First-principles data

CH3CC(a) → CH2CC(a) + H(a) on the Ru(10-15) facet; r2SCAN+rVV10//rev-vdW-DF2 (remark: not checked against measurements); reaction energy (each species adsorbed separately): -0.33 eV
single manganese atom on free-standing graphene with a C monovacancy under a 6% biaxial tensile strain; RPBE on r2SCAN+rVV10 geometries (remark: the same calculation in r2SCAN+rVV10 missed its lab check); binding energy (at its deepest site, against the free atom, positive if bound): 6.68 eV; energy relative to the free atom (at the transition state for passing through): -5.74 eV; energy relative to an adatom on the pristine sheet (at its deepest site): -6.48 eV; energy relative to an adatom on the pristine sheet (at the transition state for passing through): -5.54 eV
gas-phase ion-pair formation e⁻ + nPr → C3H6⁺ + H⁻ + e⁻, parent molecule: propyl radical; B2GP-PLYP-D3(BJ)//ωB97X-D3(BJ) (remark: not checked against measurements); thermochemical threshold energy at 0 K: 10.36 eV
clean TiN(100) surface, reaction HfI4 → HfI3* + I*, 1.16 nm² slab cell, gas phase at 10 Pa; transition-state theory on r2SCAN+rVV10 (remark: this method missed its lab check on sticking probabilities); Arrhenius activation energy of the reaction from the adsorbed state (250 °C): 1.03 eV; log10 of the prefactor of the reaction from the adsorbed state in s⁻¹ (250 °C): 12.8; log10 of the rate constant of the reaction from the adsorbed state in s⁻¹ (250 °C): 2.9; log10 of the reverse rate constant in s⁻¹ (250 °C): 11.8; log10 of the forward rate per site in s⁻¹, ignoring the reverse reaction (250 °C): 2.9
electron-induced loss of a singly charged hydrogen cation from gas-phase SnH2F leaving neutral SnHF and 2 free electrons; CCSD(T)//ωB97X-D3(BJ) (remark: not checked against measurements); thermochemical threshold energy at 0 K: 15.10 eV
Mo(cyclo[CCHCHCHCHCH]) adsorbed on Si-terminated tetragonal MoSi2(112) precovered with 9.7 Si per nm², 1.24 nm² of surface per periodic cell; r2SCAN+rVV10//rev-vdW-DF2 (remark: the same calculation in rev-vdW-DF2 missed its lab check on clean surfaces; the surface itself rearranges; the layer rearranges into a lower form than its reference); formation energy (against Mo(s), CH4(g) and H2(g)): 6.35 eV
MeOH adsorbed on Si(100)-(2×1), with one OH and one H on each dimer, and every OH on the same side of the row, molecularly adsorbed at 0.85 per nm²; HSE06-D3//r2SCAN+rVV10 (remark: not checked against measurements); adsorption energy (negative if bound): -0.74 eV
gaseous PdOBr⁻, triplet, anion of: bromooxopalladium; ωB97X-D3(BJ); harmonic wavenumber (mode 1 of 4 in ascending order): 90 cm-1; harmonic wavenumber (mode 2 of 4 in ascending order): 92 cm-1; harmonic wavenumber (mode 3 of 4 in ascending order): 218 cm-1; harmonic wavenumber (mode 4 of 4 in ascending order): 742 cm-1
Si dangling bond bonded to two C atoms and one N atom near the interface between nitrided SiO2 and 4H-SiC(11-20), 0.6 Å into the 4H-SiC from interface 1, total charge +1, reaction: among the atoms of Si-H, a step that forms C-H; HISS (remark: one path at one site in one model; a more direct path may be much lower; the same calculation in HSE06 missed its lab check); energy of the transition state relative to the neutral passivated site alone and a hole at the valence edge of 4H-SiC: 2.03 eV
OH-terminated amorphous HfO2 (6.7 nm⁻² initially) after OH-to-Br exchange of 6.7 nm⁻², simulation cell with a 1.20 nm² cross-section parallel to the surface; r2SCAN+rVV10 (remark: a rebuilt layer, which a real surface needn't reach; one patch of a glass that a learned potential made); highest occupied level of the slab (relative to vacuum): -7.54 eV; lowest unoccupied level of the slab (relative to vacuum): -3.65 eV
amorphous InGaZnO_x (In/Ga/Zn molar ratio 2/1/2), O atom (bonded to 2 Ga and 2 Zn; 3.48 Å from the defect) at interstitial H (charge -1; as a hydroxyl; nearest metals Zn at 2.5 Å, In at 2.6 Å, Ga at 2.6 Å, Zn at 2.6 Å and Zn at 2.7 Å); r2SCAN (remark: such values missed their lab check; a learned potential made the glass; it may ionize in a larger cell; metals trap two of the electrons, and in HSE06 such forms are almost never as stable as charge +1); quadrupole coupling C_Q of ¹⁷O: 1.68 MHz; field-gradient asymmetry η: 0.76
dehydrated amorphous SiO2 with 1.4 free OH groups per nm² and strained, exposed Si atoms, reaction SiCl4 → SiCl3* + Cl*, cell footprint 1.45 nm²; r2SCAN+rVV10 (remark: one patch of a glass that a learned potential made; the slab has a lower form); Bader charge of the reacting O atom at the transition state: -1.64 e; Bader charge of the reacting Cl atom at the transition state: -0.75 e
AlN [P63mc], ordered alloy with Sc on 1 of 2 Al sites, wurtzite structure, neutral AlScN2 cell of symmetry P3m1, Sc fills whole (0001) planes, in shear on (10-10) along [-12-10], other stresses relaxed; r2SCAN; shortest Al-N distance (among the unstrained crystal's neighbours, at the highest stress): 1.87 Å; longest Al-N distance (among the unstrained crystal's neighbours, at the highest stress): 2.05 Å; shortest Sc-N distance (among the unstrained crystal's neighbours, at the highest stress): 2.02 Å; longest Sc-N distance (among the unstrained crystal's neighbours, at the highest stress): 2.16 Å
niobium trialuminide [I4/mmm, tetragonal], Al vacancy defect, site with mult. 2, site symm. 4/mmm, Al3Ti-type (D0_22) structure; r2SCAN; relaxation volume (108-site supercell): -2.3 Å³
F-doped Σ5 (210)[001] symmetric tilt grain boundary in fcc Rh, interstitial, 3.1 solute atoms/nm²; PBEsol + Landauer transport (remark: the same calculation in r2SCAN missed its lab check on pure metals' clean boundaries; the solute changed the boundary's structure); specific resistance added to the clean boundary's: 0.165 fΩ m²; specific resistance: 0.482 fΩ m²; mean electron reflection probability: 53.1 %; Landauer conductance per area: 1.100 ×10¹⁵ S/m²
reaction of GeH4 with Si2H6 to form GeH3SiH3 and SiH4 in the gas phase; ωB97M-V//ωB97X-D3(BJ); Eckart tunneling factor at the highest transition state (100 °C): 1.4; Eckart tunneling factor at the highest transition state (200 °C): 1.2; Eckart tunneling factor at the highest transition state (300 °C): 1.1; Eckart tunneling factor at the highest transition state (400 °C): 1.1
one Nb atom on a freestanding ML h-BN membrane with a single N-site vacancy (V_N); rev-vdW-DF2 on r2SCAN+rVV10 geometries (remark: not checked against measurements; a trap on the path costs more to leave); barrier to pass through the sheet from where it lands (from above): 2.73 eV; barrier to pass through the sheet from where it lands (from below): 2.73 eV
the aqueous cleavage of the Si-O bond of SiF2-O in the ring SiF2O(SiH2O) (a cluster model of strained SiO2) by OH⁻, 3 further explicit waters, etchant at 1 mol/L, associative path; LC-ωPBE-D3(BJ)/SMD//B3LYP-D4 (remark: this method missed its lab check; rough, as its top isn't a saddle); Gibbs energy barrier at 25 °C (largest rise from the reactants or any minimum reached first): 38.5 kJ/mol; log10 of the Eyring rate per bond in s⁻¹ (25 °C, 1 mol/L of etchant): 6.0
COH(ads) → OH(ads) + C(ads) on mixed-terminated (Al/Co) CoAl(110); RPBE//rev-vdW-DF2; activation barrier from the adsorbed reactant: 1.05 eV
gaseous In(tBu)3, name: tris(tert-butyl)indium; binary-encounter-Bethe (BEB) theory on Hartree-Fock orbitals with an ωB97M-V threshold (remark: not checked against measurements); total electron-impact ionization cross section at 50 eV: 34.6 Å²; total electron-impact ionization cross section at 70 eV: 36.8 Å²; total electron-impact ionization cross section at 100 eV: 35.8 Å²; total electron-impact ionization cross section at 200 eV: 28.4 Å²; total electron-impact ionization cross section at 500 eV: 16.7 Å²; total electron-impact ionization cross section at 1000 eV: 10.2 Å²
initially bare Al(111), after adsorbing 3.6 Cl per nm², reaction HCl(g) → Cl(surface) + 1/2 H2(g), 0.83 nm² cell; r2SCAN+rVV10 (remark: this method missed its lab check; a rebuilt layer, which a real surface needn't reach); mean reaction energy (from zero up to this coverage): -1.23 eV
gaseous ReO2(OMe), name: methoxodioxorhenium; ωB97X-D3(BJ); Hirshfeld charge on the Re atom: 0.61 e; Hirshfeld charge on each lone O on the central Re: -0.30 e; Hirshfeld charge on the methoxo ligand: -0.02 e
Mg substituting for Ru at the Σ3 (112)[1-10] symmetric tilt grain boundary in RuAl with the CsCl structure, one segregated atom for every 0.87 nm² of boundary; PBEsol (remark: not checked against measurements); segregation energy from a substitutional site in bulk RuAl (negative if bound) (most stable site): -0.48 eV
beta-carborundum, C-site Br, chemical potentials referenced to the elemental phases; rev-vdW-DF2 with HSE06 band edges (remark: not converged with the cell's size; an unsure finite-size correction; not checked against measurements); formation energy with Fermi level in mid gap: 4.95 eV; most stable charge with Fermi level in mid gap: 3 e